DFT results

PET-OMat-S (machine-learned potential) gives Cr3Pt3Au2 (Cmmm) (remark: not the ground state) a G$_{VRH}$ of 52.84 GPa, a Young's modulus (Voigt–Reuss–Hill average) of 142.3 GPa, a maximum phonon frequency at Γ (simulation cell) of 225.1 cm⁻¹, a VRH Poisson's ratio of 0.346, a v$_L$ (polycrystal) of 3.874 km/s and a transverse sound velocity v$_t$ of the polycrystalline aggregate of 1.879 km/s. PET-OMAD-S (machine-learned potential) predicts that Sr3CaIr2Rh6 (R3m) has a G$_{VRH}$ of 48.44 GPa, a Young's modulus (Voigt–Reuss–Hill average) of 129.5 GPa, a maximum phonon frequency at Γ (simulation cell) of 236.0 cm⁻¹, an alloy formation enthalpy from the R$\bar{3}$m parent compounds Ca$_2$IrRh$_3$ and Sr$_2$IrRh$_3$ of 4.583 meV/atom, a VRH Poisson's ratio of 0.337 and a v$_L$ (polycrystal) of 4.448 km/s. MACE-MPA-0 (machine-learned potential) predicts that Mo$_2$N$_4$TiV (P3m1) has a G$_{VRH}$ of 175.1 GPa, a Young's modulus (Voigt–Reuss–Hill average) of 453.7 GPa, an elastic tensor component C$_{11}$ of 582.4 GPa, an elastic tensor component C$_{12}$ of 234.8 GPa, an elastic tensor component C$_{13}$ of 240.1 GPa and an elastic tensor component C$_{33}$ of 749.8 GPa. PET-MAD-S 1.6 (machine-learned potential) gives Ca2Nb2SnGe (Cmcm) a G$_{VRH}$ of 38.09 GPa, a Young's modulus (Voigt–Reuss–Hill average) of 95.81 GPa, a maximum phonon frequency at Γ (simulation cell) of 244.9 cm⁻¹, an alloy formation enthalpy from the I4/mmm parent compounds CaNbGe and CaNbSn of 22.52 meV/atom, a VRH Poisson's ratio of 0.258 and a v$_L$ (polycrystal) of 4.665 km/s. PET-MAD-S 1.6 (machine-learned potential) predicts that kesterite copper zinc germanium selenide has a G$_{VRH}$ of 27.15 GPa, a Young's modulus (Voigt–Reuss–Hill average) of 71.10 GPa, an elastic tensor component C$_{11}$ of 84.06 GPa, an elastic tensor component C$_{12}$ of 50.95 GPa, an elastic tensor component C$_{13}$ of 51.39 GPa and an elastic tensor component C$_{33}$ of 83.36 GPa. Stillinger-Weber (force field) gives CdSSe$_4$TeZn$_5$ (P3) a G$_{VRH}$ of 32.75 GPa, a Young's modulus (Voigt–Reuss–Hill average) of 85.26 GPa, a maximum phonon frequency at Γ (simulation cell) of 421.4 cm⁻¹, an alloy formation enthalpy from the P31m parent compounds CdZn$_5$Se$_4$Te$_2$ and CdZn$_5$Se$_4$S$_2$ of -0.354 meV/atom, a VRH Poisson's ratio of 0.302 and a v$_L$ (polycrystal) of 4.675 km/s. r2SCAN meta-GGA gives Ba$_2$MnO$_6$Zr (Fm$\bar{3}$m) (remark: not the ground state) a G$_{VRH}$ of 111.1 GPa, a Young's modulus (Voigt–Reuss–Hill average) of 274.4 GPa, an elastic tensor component C$_{11}$ of 318.6 GPa, an elastic tensor component C$_{12}$ of 100.1 GPa, an elastic tensor component C$_{44}$ of 112.3 GPa and a largest atomic spin magnetic moment of 2.638 μB. EAM (force field) predicts that Co$_3$Cu$_3$Ni$_2$ (R3m) has a G$_{VRH}$ of 67.76 GPa, a Young's modulus (Voigt–Reuss–Hill average) of 176.7 GPa, an elastic tensor component C$_{11}$ of 269.2 GPa, an elastic tensor component C$_{12}$ of 106.1 GPa, an elastic tensor component C$_{13}$ of 80.16 GPa and an elastic tensor component C$_{33}$ of 280.1 GPa. MACE-MPA-0 (machine-learned potential) gives MnRuCoSn (F-43m) a G$_{VRH}$ of 72.50 GPa, a Young's modulus (Voigt–Reuss–Hill average) of 191.6 GPa, an elastic tensor component C$_{11}$ of 234.2 GPa, an elastic tensor component C$_{12}$ of 151.3 GPa, an elastic tensor component C$_{44}$ of 105.4 GPa and a VRH Poisson's ratio of 0.322. SevenNet-l3i5 (machine-learned potential) predicts that Ca4InSnGe4 (P4/m) has a G$_{VRH}$ of 18.09 GPa, a Young's modulus (Voigt–Reuss–Hill average) of 47.74 GPa, an elastic tensor component C$_{11}$ of 63.99 GPa, an elastic tensor component C$_{12}$ of 41.37 GPa, an elastic tensor component C$_{13}$ of 27.95 GPa and an elastic tensor component C$_{33}$ of 75.11 GPa. DFT (PBEsol) gives Cd$_3$PbS$_4$ (Cm) a G$_{VRH}$ of 12.39 GPa, a Young's modulus (Voigt–Reuss–Hill average) of 33.51 GPa, a VRH Poisson's ratio of 0.352, a v$_L$ (polycrystal) of 3.128 km/s, a transverse sound velocity v$_t$ of the polycrystalline aggregate of 1.494 km/s and an elastic Debye temperature θ$_D$ of 170.7 K. DFT (PBEsol) predicts that AgCa$_2$ScTe$_4$ (P2/m) has a G$_{VRH}$ of 22.80 GPa, a Young's modulus (Voigt–Reuss–Hill average) of 59.32 GPa, a VRH Poisson's ratio of 0.301, a v$_L$ (polycrystal) of 3.827 km/s, a transverse sound velocity v$_t$ of the polycrystalline aggregate of 2.042 km/s and an elastic Debye temperature θ$_D$ of 223.1 K. PET-MAD-S 1.6 (machine-learned potential) predicts that Al$_5$HfRh$_2$ (I4/mmm) has a G$_{VRH}$ of 80.62 GPa, a Young's modulus (Voigt–Reuss–Hill average) of 199.9 GPa, an elastic tensor component C$_{11}$ of 240.1 GPa, an elastic tensor component C$_{12}$ of 70.96 GPa, an elastic tensor component C$_{13}$ of 79.20 GPa and an elastic tensor component C$_{33}$ of 214.9 GPa. PET-OMAD-S (machine-learned potential) gives Pt3AgAu (Cm) a G$_{VRH}$ of 49.97 GPa, a Young's modulus (Voigt–Reuss–Hill average) of 138.9 GPa, a maximum phonon frequency at Γ (simulation cell) of 183.7 cm⁻¹, an alloy formation enthalpy from the R$\bar{3}$m parent compounds Pt$_3$Au$_2$ and Pt$_3$Ag$_2$ of -5.306 meV/atom, a VRH Poisson's ratio of 0.390 and a v$_L$ (polycrystal) of 3.818 km/s. GFN1-xTB (tight binding) gives C$_3$Ge$_2$Si$_3$ (C2) a G$_{VRH}$ of 82.46 GPa, a Young's modulus (Voigt–Reuss–Hill average) of 207.3 GPa, a VRH Poisson's ratio of 0.257, a Vickers hardness (empirical model) of 12.45 GPa, a v$_L$ (polycrystal) of 8.055 km/s and a transverse sound velocity v$_t$ of the polycrystalline aggregate of 4.608 km/s. PET-OMAD-S (machine-learned potential) gives Pt9Ag2Au4 (P-1) a G$_{VRH}$ of 46.98 GPa, a Young's modulus (Voigt–Reuss–Hill average) of 131.3 GPa, a maximum phonon frequency at Γ (simulation cell) of 179.6 cm⁻¹, an alloy formation enthalpy from the R$\bar{3}$m parent compounds Pt$_3$Au$_2$ and Pt$_3$Ag$_2$ of -5.578 meV/atom, a VRH Poisson's ratio of 0.398 and a v$_L$ (polycrystal) of 3.770 km/s. PET-OMAD-S (machine-learned potential) predicts that Au$_5$Ta (P$\bar{6}$2m) has a G$_{VRH}$ of 56.14 GPa, a Young's modulus (Voigt–Reuss–Hill average) of 153.2 GPa, an elastic tensor component C$_{11}$ of 280.1 GPa, an elastic tensor component C$_{12}$ of 158.6 GPa, an elastic tensor component C$_{13}$ of 134.6 GPa and an elastic tensor component C$_{33}$ of 282.6 GPa. PET-OMat-S+D3(BJ) (machine-learned potential) predicts that Au$_4$CdSe$_8$Si$_2$Zn (Pm) has a G$_{VRH}$ of 8.51 GPa, a Young's modulus (Voigt–Reuss–Hill average) of 23.73 GPa, a maximum phonon frequency at Γ (simulation cell) of 416.1 cm⁻¹, an alloy formation enthalpy from the Pmn21 parent compounds Au$_2$CdSiSe$_4$ and Au$_2$ZnSiSe$_4$ of 1.688 meV/atom, a VRH Poisson's ratio of 0.395 and a v$_L$ (polycrystal) of 2.617 km/s. DFT (PBEsol) predicts that HNa$_2$PZn (P2$_1$/m) has a G$_{VRH}$ of 22.36 GPa, a Young's modulus (Voigt–Reuss–Hill average) of 55.49 GPa, a VRH Poisson's ratio of 0.241, a v$_L$ (polycrystal) of 4.806 km/s and a transverse sound velocity v$_t$ of the polycrystalline aggregate of 2.807 km/s. PET-MAD-S 1.6 (machine-learned potential) gives Sc5GeTe4 (I4/m) a G$_{VRH}$ of 34.61 GPa, a Young's modulus (Voigt–Reuss–Hill average) of 87.76 GPa, an elastic tensor component C$_{11}$ of 119.9 GPa, an elastic tensor component C$_{12}$ of 37.63 GPa, an elastic tensor component C$_{13}$ of 24.60 GPa and an elastic tensor component C$_{33}$ of 154.9 GPa. SevenNet-0 (machine-learned potential) predicts that Pt$_5$Ru (Amm2) has a G$_{VRH}$ of 42.86 GPa, a Young's modulus (Voigt–Reuss–Hill average) of 121.4 GPa, a maximum phonon frequency at Γ (simulation cell) of 160.3 cm⁻¹, a VRH Poisson's ratio of 0.416, a v$_L$ (polycrystal) of 3.939 km/s and a transverse sound velocity v$_t$ of the polycrystalline aggregate of 1.491 km/s. EAM (force field) gives Al$_2$Au$_8$Mg (C2/m) a G$_{VRH}$ of 23.50 GPa, a Young's modulus (Voigt–Reuss–Hill average) of 66.44 GPa, a VRH Poisson's ratio of 0.414, a v$_L$ (polycrystal) of 3.320 km/s, a transverse sound velocity v$_t$ of the polycrystalline aggregate of 1.272 km/s and an elastic Debye temperature θ$_D$ of 166.4 K. SevenNet-0 (machine-learned potential) predicts that BaBiLi (P6$_3$/mmc) has a G$_{VRH}$ of 14.97 GPa, a Young's modulus (Voigt–Reuss–Hill average) of 38.81 GPa, an elastic tensor component C$_{11}$ of 65.58 GPa, an elastic tensor component C$_{12}$ of 26.41 GPa, an elastic tensor component C$_{13}$ of 21.94 GPa and an elastic tensor component C$_{33}$ of 33.31 GPa. PET-OMAD-S (machine-learned potential) gives LaAu3As2 (P-1) a G$_{VRH}$ of 22.07 GPa, a Young's modulus (Voigt–Reuss–Hill average) of 60.53 GPa, a VRH Poisson's ratio of 0.371, a v$_L$ (polycrystal) of 3.044 km/s, a transverse sound velocity v$_t$ of the polycrystalline aggregate of 1.378 km/s and an elastic Debye temperature θ$_D$ of 167.8 K. PET-OMat-S (machine-learned potential) gives Al$_2$NbNi (P4/mmm) a G$_{VRH}$ of 86.63 GPa, a Young's modulus (Voigt–Reuss–Hill average) of 219.0 GPa, an elastic tensor component C$_{11}$ of 286.3 GPa, an elastic tensor component C$_{12}$ of 72.55 GPa, an elastic tensor component C$_{13}$ of 116.2 GPa and an elastic tensor component C$_{33}$ of 211.1 GPa. PET-OMAD-S (machine-learned potential) predicts that Sn3Si2 (R3m) has a G$_{VRH}$ of 24.31 GPa, a Young's modulus (Voigt–Reuss–Hill average) of 63.25 GPa, an elastic tensor component C$_{11}$ of 89.05 GPa, an elastic tensor component C$_{12}$ of 36.60 GPa, an elastic tensor component C$_{13}$ of 31.34 GPa and an elastic tensor component C$_{33}$ of 99.87 GPa. PET-OMAD-S (machine-learned potential) gives As$_2$Ga$_6$NP$_2$Sb (Pm) a G$_{VRH}$ of 38.26 GPa, a Young's modulus (Voigt–Reuss–Hill average) of 97.63 GPa, a maximum phonon frequency at Γ (simulation cell) of 517.6 cm⁻¹, a VRH Poisson's ratio of 0.276, a Vickers hardness (empirical model) of 5.778 GPa and a v$_L$ (polycrystal) of 4.883 km/s. MACE-MPA-0 (machine-learned potential) gives Cd$_2$Hg$_2$S$_5$Zn (Cm) a G$_{VRH}$ of 16.84 GPa, a Young's modulus (Voigt–Reuss–Hill average) of 45.61 GPa, a VRH Poisson's ratio of 0.354, a v$_L$ (polycrystal) of 3.649 km/s, a transverse sound velocity v$_t$ of the polycrystalline aggregate of 1.734 km/s and an elastic Debye temperature θ$_D$ of 197.9 K. MACE-MPA-0+D3(BJ) (machine-learned potential) predicts that H$_6$NiSr (R$\bar{3}$m) has a G$_{VRH}$ of 24.06 GPa, a Young's modulus (Voigt–Reuss–Hill average) of 61.51 GPa, an elastic tensor component C$_{11}$ of 94.32 GPa, an elastic tensor component C$_{12}$ of 31.86 GPa, an elastic tensor component C$_{13}$ of 27.37 GPa and an elastic tensor component C$_{33}$ of 63.47 GPa. HSE06 hybrid DFT predicts that La2AlGaO6 (P21/c) has a G$_{VRH}$ of 84.39 GPa, a Young's modulus (Voigt–Reuss–Hill average) of 220.3 GPa, a maximum phonon frequency at Γ (simulation cell) of 750.3 cm⁻¹, an alloy formation enthalpy from the Pnma parent compounds LaGaO$_3$ and LaAlO$_3$ of 5.222 meV/atom, a VRH Poisson's ratio of 0.305 and a v$_L$ (polycrystal) of 6.597 km/s. EAM (force field) predicts that TaPtNiCu (I-4m2) has a G$_{VRH}$ of 49.88 GPa, a Young's modulus (Voigt–Reuss–Hill average) of 138.1 GPa, an elastic tensor component C$_{11}$ of 234.6 GPa, an elastic tensor component C$_{12}$ of 205.1 GPa, an elastic tensor component C$_{13}$ of 178.0 GPa and an elastic tensor component C$_{33}$ of 212.6 GPa. r2SCAN meta-GGA predicts that Co$_4$In$_5$Ni (P4/mmm) (remark: doubtful) has a G$_{VRH}$ of 63.03 GPa, a Young's modulus (Voigt–Reuss–Hill average) of 162.6 GPa, an elastic tensor component C$_{11}$ of 184.5 GPa, an elastic tensor component C$_{12}$ of 105.6 GPa, an elastic tensor component C$_{13}$ of 99.32 GPa and an elastic tensor component C$_{33}$ of 183.6 GPa.